Formula & Case & Method & Remark & Result \\
\hline
Ti(N(CH3)2)3 adsorbed on Si/Ti-terminated Ti5Si3(0001) & - & rev-vdW-DF2 & the program warned about an electronic state & shortest bond between an Ti atom of the adsorbate and an Ti atom of the surface 2.71 Å; closest Ti(ads)–Si(surf) contact 2.85 Å; closest N(ads)–Ti(surf) contact 2.16 Å; Ti-N bond length of the adsorbed species 2.19 Å; C-N bond length of the adsorbed species 1.48 Å \\
gas-phase protolysis MoHCp(CO)3 + CH3OH → MoH(CH3O)(CO)3 + CpH & - & PBE0-D3(BJ)//ωB97X-D3(BJ) & the same calculation in ωB97M-V missed its lab check on transition metals' reaction enthalpies & ΔH of reaction at 298 K 161.3 kJ mol⁻¹ \\
hydroxylated (-111) surface of monoclinic HfO$_2$ with 2.3 terminal OH/nm² and 2.3 bridging OH/nm² & band of the antisymmetric Si-C stretch of CH3 bonded to Si (mixed with the rock of CH3 bonded to Si; 2 modes per cell) at the reacting site after the step O-H* + SiMe3(NMe2) → O-SiMe3* + HNMe2, 1.3 nm² cell & DFT (PBEsol) & not checked against measurements; the product may have lower forms & infrared intensity per cell for polarization perpendicular to the surface 0.5 km/mol \\
atomic boron adsorbed on the silicon-terminated (021) surface of ZrSi$_2$ & axes c < a < b, 1.6 B atoms/nm², most stable site & r²SCAN+rVV10 on rescaled rev-vdW-DF2 geometries & the same calculation in rev-vdW-DF2 missed its lab check on pure metals & energy of adsorption per boron atom from BH$_3$ gas with 3/2 H$_2$ gas given off (negative for an exothermic process) -0.75 eV \\
a-In-Ga-O (cation ratio In:Ga = 1:1) & O atom (bonded to 1 In and 2 Ga; 2.82 Å from the defect) at an O vacancy holding one H (charge +1; as H on metal; the missing O was bonded to 1 In and 2 Ga; nearest metals Ga at 1.6 Å, In at 2.2 Å, Ga at 2.8 Å, In at 3.4 Å and Ga at 3.6 Å) & r2SCAN meta-GGA & such values missed their lab check; a learned potential made the glass; includes a lasting rearrangement of the glass & NQCC C_Q for ¹⁷O 5.72 MHz; η$_Q$ 0.48 \\
dimerized Si$_{0.5}$Ge$_{0.5}$(100) with OH at the Si end and H at the Ge end of each dimer, on alternating sides of the row & etch step (*Ge)2(*GeH)Si(OH) + HF(g) + H2O(g) → (*Ge)(*GeH)SiF(OH) + *GeH + H2O(g) (HF breaking the Si-Ge back bond, with H2O as the proton's relay), at the Si that starts bonded to O at 1.66, Ge at 2.39, Ge at 2.39 and Ge at 2.46 Å, whose 2.39 Å bond breaks, 1.22 nm² cell & transition-state theory on HSE06-D3(BJ)//r²SCAN+rVV10 & r2SCAN+rVV10 missed its lab check on barriers; a lower path may exist; one random arrangement of the alloy & log₁₀ of the surface reaction rate constant k (s⁻¹) from the adsorbed state at 25 °C -16.6; log₁₀ of the surface reaction rate constant k (s⁻¹) from the adsorbed state at 250 °C -4.2; log₁₀ of the surface reaction rate constant k (s⁻¹) from the adsorbed state at 600 °C 2.4 \\
reaction Sc(acac)3* → Sc(acac)2* + acac* on Al/Sc-terminated Al3Sc(111) precovered with 15.3 Al per nm² & 2.03 nm² cell, acac: acetylacetonate & harmonic transition-state theory on r²SCAN+rVV10//rev-vdW-DF2 & the same calculation in rev-vdW-DF2 missed its lab check on clean surfaces' barriers; the barrier may be far too high, as the path may not begin at the reactant's lowest pose; the surface itself rearranges; DFT didn't follow the whole path; may be too fast, as any rise to the separated fragments isn't counted & reactive sticking coefficient at 300 °C (log10) 0.0 \\
a-InGaZnO (In:Ga:Zn = 3:1:2) & O atom (of a hydroxyl; neighbours Zn at 1.88 Å (which has 4 O), Zn at 1.97 Å (5 O); H at 0.972 Å; 0.97 Å from the defect) at interstitial H (charge +1; as a hydroxyl; nearest metals Zn at 2.3 Å, Zn at 2.5 Å, Zn at 2.8 Å, Ga at 3.1 Å and Zn at 3.1 Å) & r²SCAN ΔSCF & a learned potential made the glass; without the cell's charged background, about 0.2 eV higher per unit of positive charge & O 1s BE shift vs. mean O BE of the defect-free film 1.38 eV \\